| formula | case | method | Si-Cl distance (breaking bond) [Å] | Si-Cl Mayer bond order (breaking bond) | H-O distance (breaking bond) [Å] | H-O Mayer bond order (breaking bond) | Si-O distance (forming bond) [Å] | Si-O Mayer bond order (forming bond) |
|---|---|---|---|---|---|---|---|---|
| the transition state of the gas-phase protolysis SiHCl(OCH3)2 + CH3OH → SiH(OCH3)3 + HCl | singlet path | ωB97X-D3(BJ) | 2.51 | 0.57 | 1.01 | 0.77 | 1.81 | 0.73 |